Simulation summary

Within HSE06, the +2 charge state of the peroxide created when holes self-trap in amorphous InGaZnO$_4$ with its density lowered to 5.24 g/cm³ (Fermi level at the conduction band minimum, against the perfect film) (remark: a learned potential made the glass; not checked against measurements, and a related check on crystals missed) is found to have a standard deviation over sites at the top of the valence band of the formation energy (charge +2) of 0.42 eV.